{"compound": "Mg2CaSb2", "space_group": "P-3m1, no. 164", "method": "RPBE", "elastic Debye temperature [K]": 276.3}
{"compound": "potarite (PdHg)", "space_group": "P4/mmm", "method": "GGA-PBE", "elastic Debye temperature [K]": 187.2}
{"compound": "Al3Cu", "space_group": "Pm-3m, no. 221", "method": "EAM (force field)", "elastic Debye temperature [K]": 430.4}
{"compound": "CoRu2Nb", "space_group": "P4/mmm, no. 123", "method": "r²SCAN", "elastic Debye temperature [K]": 479.8}
{"compound": "ordered Ge0.9Si0.1", "space_group": "R3m, no. 160", "method": "LDA", "elastic Debye temperature [K]": 389.7}
{"compound": "HgPt", "space_group": "P4/mmm, no. 123", "method": "GGA-PBE", "elastic Debye temperature [K]": 174.3, "measured": "HgPt (phase not stated): Debye temperature = 206 K (from two-phase Hg63Pt37 sample, Mössbauer recoil-free fraction)"}
{"compound": "tellurium (Te)", "space_group": "C2/m, no. 12", "method": "LDA", "elastic Debye temperature [K]": 131.3, "measured": "Te (P3121): Debye temperature = 153 K (low-temperature value)"}
{"compound": "Cu2FeMo", "space_group": "Pmmm, no. 47", "method": "MACE-MPA-0 (machine-learned potential)", "elastic Debye temperature [K]": 304.4}